Simulation summary

Compound, System, Method, Hole mass (harmonic mean over directions) [m_e]
rhombohedral BN, "ultrathin sheet, 3 layers", LDA (VWN), 1.109